First-principles data

Crystal & System & Theory & Remark & Initial-state O 1s core-level binding energy shift relative to the O average in the defect-free film [eV] & Initial-state ΔBE(O 1s) vs. the same atom without the defect [eV] \\
\hline
a-InGaZnO$_4$ (cooling rate 270 K/ps) & O atom (bonded to 1 In and 2 Ga; to 2 In and 1 Ga without the defect; 2.48 Å from the defect) at an O vacancy holding two H (charge +2; as one H on metal and a hydroxyl; the missing O was bonded to 1 In, 1 Ga and 2 Zn; nearest metals Ga at 1.8 Å, Zn at 2.1 Å, In at 2.3 Å, Zn at 2.5 Å and Zn at 3.3 Å) & r2SCAN meta-GGA & not checked against measurements; a learned potential made the glass; without the cell's charged background, about 0.2 eV higher per unit of positive charge; with the core hole its sign may differ & -0.06 & -0.03 \\
amorphous 4:2:3 indium-gallium-zinc oxide & O atom (bonded to 2 In and 2 Zn; 3.24 Å from the defect) at an O vacancy (charge +2; the missing O was bonded to 2 In and 2 Zn; nearest metals In at 2.2 Å, Zn at 2.3 Å, Zn at 2.4 Å, In at 2.5 Å and In at 3.4 Å) & r2SCAN meta-GGA & not checked against measurements; a learned potential made the glass; without the cell's charged background, about 0.2 eV higher per unit of positive charge; with the core hole its sign may differ & 0.49 & 0.23 \\